{"compound": "Ti2ZnN MAX phase", "system": "Ru-for-Zn substitution (Ru_Zn), 1 in 8", "method": "SOGGA", "density of states within about 0.4 eV of the Fermi energy [states/eV per atom]": 0.632}